| formula | symmetry | system | theory | remark | result |
|---|---|---|---|---|---|
| hydroxylated wurtzite ZnO(10-10) (OH_t 3.0 nm⁻², OH_br 3.0 nm⁻², H₂O 3.0 nm⁻²) | - | B atom (in BCl2; bonded to 2 Cl, and to 2 O of the surface) of the adsorbed product of the step O-H* + BCl3 → O-BCl2* + HCl, coverage 0.75 per nm² | PBEsol ΔSCF on r²SCAN+rVV10 geometries | not checked against measurements; the product may have lower forms | core-level B 1s binding-energy shift (relative to B bonded to 3 Cl in gaseous BCl3) -2.41 eV |
| h-BN | - | vacant boron site neighboring hydrogen in an interstitial position, at the measured lattice, charge -2, atom: B with 4 N at 1.53 to 1.64 Å, 3.0 Å from the defect | HSE06 ΔSCF on r²SCAN geometries | such values missed their lab check, which had only other elements | core-level B 1s binding-energy shift (relative to the perfect crystal) -1.70 eV |
| hydroxylated α-Al₂O₃(0001) termination with 15.3 μ-OH/nm² | - | B atom (in BCl; bonded to Cl, and to 3 O of the surface) of the adsorbed product of the step O-H* + O-BCl2* → (O)2BCl* + HCl (earlier: BCl3 binds at O-H and loses Cl as HCl), coverage 0.73 per nm² | PBEsol ΔSCF on r²SCAN+rVV10 geometries | not checked against measurements; the product may have lower forms | core-level B 1s binding-energy shift (relative to B bonded to 3 Cl in gaseous BCl3) -3.34 eV |
| clean β-Si₃N₄(0001) slab | - | B atom (in B2H5; bonded to 3 H and B, and to N of the surface; B-B 1.85 Å, B-surface N 1.59 Å) of reacted B2H6 (split into B2H5 (on N and Si) and H (on Si)), coverage 0.67 per nm² | HSE06 ΔSCF on r²SCAN+rVV10 geometries | not checked against measurements; the surface is metastable, as it has a lower form; other products may be lower | core-level B 1s binding-energy shift (relative to B bonded to 4 H and B in gaseous B2H6) -1.17 eV |
| wurtzite BeO | P63mc | B on Be's site next to interstitial H, charge -2, atom: B with 1 H at 1.13 Å, 2 O at 1.58 to 1.59 Å and 2 Be at 1.85 to 1.92 Å, part of the defect | HSE06 ΔSCF on r²SCAN geometries | such values missed their lab check, which had only other elements | core-level B 1s binding-energy shift (relative to B on Be's site at charge +1) -7.58 eV |
| monoclinic ZrO₂(-111) hydroxylated to 4.5 bridged OH groups/nm² | - | B atom (in BCl2; bonded to 2 Cl, and to 2 O of the surface) of the adsorbed product of the step O-H* + BCl3 → O-BCl2* + HCl, coverage 0.75 per nm² | HSE06 ΔSCF on r²SCAN+rVV10 geometries | not checked against measurements; the product may have lower forms | core-level B 1s binding-energy shift (relative to B bonded to 3 Cl in gaseous BCl3) -3.10 eV |
| La₂O₃(0001) (hexagonal, hydroxylated, 10.0 OH/nm²) | - | B atom (in B2H6; bonded to 3 H, and to O of the surface) of reacted B2H6 (rearranged), coverage 0.83 per nm² | HSE06 ΔSCF on r²SCAN+rVV10 geometries | not checked against measurements; one of several forms of this termination; the surface is metastable, as it has a lower form; other products may be lower; a little less sure, as it converged slowly | core-level B 1s binding-energy shift (relative to B bonded to 4 H and B in gaseous B2H6) -3.03 eV |
| clean β-Ga₂O₃(010) slab | - | B atom (in B2H5; bonded to 4 H and B) of reacted B2H6 (split into B2H5 (on O) and H (on Ga)), coverage 0.73 per nm² | PBEsol ΔSCF on r²SCAN+rVV10 geometries | not checked against measurements; the surface is metastable, as it has a lower form; other products may be lower | core-level B 1s binding-energy shift (relative to B bonded to 4 H and B in gaseous B2H6) -1.42 eV |
| Al1 N1 | - | substitutional boron on the aluminum site neighboring substitutional magnesium on the aluminum site, charge -1, atom: B with 4 N at 1.59 to 1.73 Å, part of the defect | HSE06 ΔSCF on r²SCAN geometries | such values missed their lab check, which had only other elements | core-level B 1s binding-energy shift (relative to B on Al's site at charge 0) -0.61 eV |
| MgO(100) (clean surface) | - | B atom (bonded to 3 F, and to O of the surface) of intact adsorbed BF3, coverage 0.71 per nm² | r²SCAN ΔSCF on r²SCAN+rVV10 geometries | not checked against measurements | core-level B 1s binding-energy shift (relative to B bonded to 3 F in gaseous BF3) -4.15 eV; initial-state part of the B 1s shift (relative to B bonded to 3 F in gaseous BF3) -1.85 eV; final-state (screening) part of the B 1s shift (relative to B bonded to 3 F in gaseous BF3) -2.30 eV |